First-principles data

compound  symmetry  case  theory  result
LiCdInSe₃  #8  -1.2% (001) biaxial strain  r2SCAN  unit-cell parameter a 13.93 Å; lattice parameter b 4.184 Å; cell parameter along the c axis 6.098 Å; density 4.865 g/cm³; average nearest-neighbor distance ⟨d_NN⟩ 2.546 Å; minimum first-shell distance around Se 2.494 Å
NiSiP  #216  -  r2SCAN  mean density of states in a window of roughly ±0.2 eV centred on E_F 0.512 states/eV per atom; average band velocity magnitude at E_F 5.813 10⁵ m/s; direction-averaged ω_p 6.087 eV; direction-averaged ρλ 8.626 10⁻¹⁶ Ω m²
Sr₃HfTi₂Pt₆  #65  -  PET-OMat-S (machine-learned potential)  compression modulus 90 GPa
ordered Hg₀.₂₅Cd₀.₇₅S  #115  -  PET-OMAD-S (machine-learned potential)  Tr(κ_L)/3 at 300 K 2.746 W/(m K); lattice thermal conductivity perpendicular to the c axis at 300 K 3.160 W/(m K); κ_L along the c axis at 300 K 1.917 W/(m K); average lattice thermal conductivity of the isotopically pure crystal at 300 K 2.799 W/(m K)
PbSnS₂  #166  +1.5% (0001) biaxial strain  PBEsol  lowest optical-branch frequency at the BZ center (negative for an imaginary mode) 18.30 cm^-1
Be2Zn2S3Se  Pm  -  r2SCAN+D4  average electronic part of the relative permittivity 5.433; n_∞ (orientational average) 2.331
PbAgO2  P4/mmm  -  r2SCAN  lowest optical-branch frequency at the BZ center (negative for an imaginary mode) -130.0 cm^-1
Sr₂FeO₂F₂  #139  -  r2SCAN  lowest optical-branch frequency at the BZ center (negative for an imaginary mode) 122.0 cm^-1